Simulation summary

MgSc<sub>4</sub>Ir<sub>2</sub>Cu in R-3m by HISS -> density of states within about 0.4 eV of the Fermi energy 0.500 states/eV per atom
RhGe<sub>4</sub>(10-10) in P3<sub>1</sub>21, 8.9 Å film by PBEsol -> density of states within about 0.2 eV of the Fermi energy 0.372 states/eV per atom
K<sub>2</sub>PdF<sub>3</sub>Br in Amm2 by r²SCAN (remark: doubtful) -> m<sub>h</sub>* (harmonic average over directions) 1.612 m_e
In<sub>3</sub>Sn(100) in I4/mmm, 9.4 Å film by r²SCAN (remark: doubtful) -> density of states within about 0.2 eV of the Fermi energy 0.542 states/eV per atom
CoAsTe in P2<sub>1</sub>3 by r2SCAN+rVV10 -> mean atomic volume 18 Å³ per atom
ScIn2AlN4 in Amm2, Hf substituting for Sc, 1 in 4 by HSE06 (remark: doubtful: it includes the strain energy of another functional's geometry) -> substitution energy 0.7 eV
W<sub>3</sub>VS<sub>5</sub>Se<sub>3</sub> in P3m1, neutral H interstitial, 36-atom cell by PBEsol+DMFT -> maximum dynamically screened moment of a d shell in the paramagnetic state 0.322 μ_B, max. d-shell μ<sub>inst</sub> 1.793 μ_B
Hf<sub>2</sub>Pt<sub>2</sub>AlSb in Fdd2, neutral Hf vacancy, 24-atom cell by HSE06 (remark: doubtful) -> total spin magnetic moment of the cell 0.252 μ_B, largest on-site spin moment 0.019 μ_B
CrCo<sub>5</sub>, film, in (100) orientation,, about 7 Å thick ({110} on the underlying cubic axes), with Fe for the outermost Co by PBEsol (remark: doubtful) -> total magnetic moment per atom 1.2 Bohr magnetons per atom
PdNiCuIn2 in P3m1 by HSE06 -> density of states within about 0.4 eV of the Fermi energy 0.357 states/eV per atom
scheelite-type calcium molybdate, Cr-for-Ca substitution, 1 in 4 by r2SCAN+rVV10 -> total spin magnetic moment of the cell 4 μ_B, largest on-site spin moment 3.241 μ_B
Hf<sub>2</sub>VS<sub>6</sub> in R-3, free-standing 2D crystal, 1 layer by r2SCAN+rVV10 -> computed electronic band gap 0.0 eV